Computed values

non-crystalline Ga-Zn oxide of metal composition Ga:Zn = 2:1, Ga atom (neighbours O at 1.83, 1.84 and 1.87 Å; H at 1.59 Å; nearest metal Ga at 2.90 Å; 1.59 Å from the defect) at an O vacancy holding one H (charge +1; as H on metal; the missing O was bonded to 2 Ga and 1 Zn; nearest metals Ga at 1.7 Å, Zn at 2.0 Å, Ga at 2.5 Å, Zn at 2.9 Å and Ga at 3.1 Å) / r2SCAN meta-GGA (remark: such values missed their lab check; a learned potential made the glass; includes a lasting rearrangement of the glass) / ⁷¹Ga quadrupole coupling C_Q (eQV_zz/h): 12.7 MHz / EFG asymmetry parameter η: 0.16
non-crystalline In-Ga oxide of metal composition In:Ga = 1:2, Ga atom (bonded to 4 O; 3.56 Å from the defect) at interstitial H (charge +1; as a hydroxyl; nearest metals Ga at 2.6 Å, Ga at 2.6 Å, Ga at 2.7 Å, Ga at 3.1 Å and In at 3.3 Å) / LAK on r2SCAN geometries (remark: such values missed their lab check; a learned potential made the glass; includes a lasting rearrangement of the glass) / ⁷¹Ga quadrupole coupling C_Q (eQV_zz/h): -12.6 MHz
amorphous In-Ga-Zn oxide (In:Ga:Zn = 2:1:2), Ga atom (with a share of the trapped electrons; neighbours O at 1.92, 1.93 and 1.94 Å; nearest metal Zn at 2.45 Å; 1.74 Å from the defect) at an O vacancy (charge 0; the missing O was bonded to 1 In, 1 Ga and 1 Zn; nearest metals Ga at 1.7 Å, Zn at 1.8 Å, Zn at 2.6 Å, In at 2.9 Å and Ga at 3.7 Å) / LAK on r2SCAN geometries (remark: such values missed their lab check; a learned potential made the glass) / ⁷¹Ga quadrupole coupling C_Q (eQV_zz/h): -24.9 MHz / EFG asymmetry parameter η: 0.33
amorphous 3:2:1 indium-gallium-zinc oxide, Ga atom (bonded to 4 O; 2.79 Å from the defect) at interstitial H (charge +1; as a hydroxyl; nearest metals Ga at 2.4 Å, Zn at 2.5 Å, Ga at 2.8 Å, Zn at 2.9 Å and Ga at 3.1 Å) / HSE06 on r2SCAN geometries (remark: such values missed their lab check; a learned potential made the glass; the sign means little, as η is near 1) / ⁷¹Ga quadrupole coupling C_Q (eQV_zz/h): -8.6 MHz
amorphous 1:1:2 indium-gallium-zinc oxide, Ga atom (bonded to 4 O; 3.29 Å from the defect) at interstitial H (charge -1; as H on metal; nearest metals Ga at 1.7 Å, In at 1.9 Å, Zn at 2.8 Å, Zn at 2.9 Å and Zn at 3.2 Å) / r2SCAN meta-GGA (remark: such values missed their lab check; a learned potential made the glass; usually not the lowest form at this charge; the sign means little, as η is near 1) / ⁷¹Ga quadrupole coupling C_Q (eQV_zz/h): 15.3 MHz / EFG asymmetry parameter η: 0.96
non-crystalline Ga2O3, Ga atom (bonded to 4 O; 3.20 Å from the defect) at an O vacancy (charge +2; the missing O was bonded to 3 Ga; nearest metals Ga at 1.9 Å, Ga at 2.2 Å, Ga at 2.9 Å, Ga at 3.0 Å and Ga at 3.2 Å) / LAK on r2SCAN geometries (remark: such values missed their lab check; a learned potential made the glass; includes a lasting rearrangement of the glass) / ⁷¹Ga quadrupole coupling C_Q (eQV_zz/h): 20.7 MHz
amorphous In-Ga oxide (In:Ga = 2:1), Ga atom (bonded to 4 O at 1.79 to 1.92 Å), defect-free, quenched sample 5 / r2SCAN with semicore states (remark: such values missed their lab check; a learned potential made the glass) / ⁷¹Ga quadrupole coupling C_Q (eQV_zz/h): -16.4 MHz
amorphous 1:4:1 indium-gallium-zinc oxide, Ga atom (bonded to 4 O at 1.79 to 2.00 Å), defect-free, quenched sample 3 / LAK on r2SCAN geometries (remark: such values missed their lab check; a learned potential made the glass) / ⁷¹Ga quadrupole coupling C_Q (eQV_zz/h): 28.2 MHz
non-crystalline Ga-Zn oxide of metal composition Ga:Zn = 1:1, Ga atom (neighbours O at 1.85, 1.85 and 1.92 Å; H at 1.54 Å; nearest metal Ga at 3.08 Å; 1.54 Å from the defect) at an O vacancy holding two H (charge 0; as two H on metals; the missing O was bonded to 2 Ga and 1 Zn; nearest metals Ga at 1.7 Å, Ga at 2.9 Å, Ga at 3.1 Å, Zn at 3.6 Å and Ga at 3.7 Å) / r2SCAN meta-GGA (remark: such values missed their lab check; a learned potential made the glass; includes a lasting rearrangement of the glass) / ⁷¹Ga quadrupole coupling C_Q (eQV_zz/h): -28.8 MHz / EFG asymmetry parameter η: 0.68
amorphous In-Ga oxide (In:Ga = 1:5), Ga atom (bonded to 4 O; 3.63 Å from the defect) (the higher in coupling of 2 such) at an O vacancy holding one H (charge -1; as H on metal; the missing O was bonded to 3 Ga; nearest metals Ga at 1.6 Å, Ga at 1.8 Å, Ga at 2.5 Å, Ga at 3.4 Å and Ga at 3.6 Å) / HSE06 on r2SCAN geometries (remark: such values missed their lab check; a learned potential made the glass; metals trap two of the electrons, and in HSE06 such forms are almost never as stable as charge +1) / ⁷¹Ga quadrupole coupling C_Q (eQV_zz/h): 34.0 MHz
amorphous Ga-Zn oxide (Ga:Zn = 5:1), Ga atom (bonded to 4 O; 2.82 Å from the defect) at interstitial H (charge -1; as H on metal; nearest metals Zn at 1.6 Å, Ga at 1.8 Å, Ga at 2.7 Å, Ga at 2.8 Å and Ga at 2.8 Å) / HSE06 on r2SCAN geometries (remark: such values missed their lab check; a learned potential made the glass; usually not the lowest form at this charge) / ⁷¹Ga quadrupole coupling C_Q (eQV_zz/h): 11.3 MHz
a-InGaZnO4 (cooling rate 270 K/ps), Ga atom (bonded to 4 O; 2.99 Å from the defect) at an O vacancy (charge +2; the missing O was bonded to 1 In and 2 Ga; nearest metals Ga at 2.0 Å, In at 2.1 Å, In at 2.8 Å, Ga at 3.0 Å and Ga at 3.1 Å) / LAK on r2SCAN geometries (remark: such values missed their lab check; a learned potential made the glass; the sign means little, as η is near 1) / ⁷¹Ga quadrupole coupling C_Q (eQV_zz/h): 18.5 MHz